[PBE0-D3(BJ)] the gas-phase reaction SeF → Se + F: bond dissociation energy at 298 K (as an enthalpy) = 329.6 kJ/mol, reaction entropy change at 298 K, 1 bar = 101 J/(mol K)
[r2SCAN-D4//PBE0-D3(BJ)] gas-phase reaction LaCl2(SMe) → LaCl2 + SMe (remark: not checked against measurements): bond dissociation energy at 298 K (as an enthalpy) = 357.6 kJ/mol
[ωB97M-V//PBE0-D3(BJ)] gas-phase reaction BCl(NH2)2 → B(NH2)2 + Cl (remark: not checked against measurements): bond dissociation energy at 298 K (as an enthalpy) = 526.2 kJ/mol, G(products) − G(reactants) at 298 K and 1 bar = 485 kJ/mol, G(products) − G(reactants) at 500 K and 1 bar = 457 kJ/mol, G(products) − G(reactants) at 700 K and 1 bar = 429 kJ/mol
[CCSD(T)//PBE0-D3(BJ)] gas-phase reaction GaMe2F → GaMe2 + F (remark: not checked against measurements): bond dissociation energy at 298 K (as an enthalpy) = 568.6 kJ/mol
[r2SCAN-D4//PBE0-D3(BJ)] gas-phase reaction PMe2Cl → PMe2 + Cl: bond dissociation energy at 298 K (as an enthalpy) = 348.1 kJ/mol
[ωB97M(2)//PBE0-D3(BJ)] gas-phase reaction ZnCpMe → ZnMe + Cp (remark: not checked against measurements): bond dissociation energy at 298 K (as an enthalpy) = 318.5 kJ/mol
[r2SCAN-D4//PBE0-D3(BJ)] gas-phase reaction Ge(NMe2)2(OiPr)2 → Ge(NMe2)(OiPr)2 + NMe2 (remark: not checked against measurements): bond dissociation energy at 298 K (as an enthalpy) = 270.6 kJ/mol
[ωB97M(2)//PBE0-D3(BJ)] the gas-phase reaction Zr(OMe)4(C2H4) → Zr(OMe)4 + C2H4 (remark: not checked against measurements; a ligand is only loosely held): bond dissociation energy at 298 K (as an enthalpy) = 9.7 kJ/mol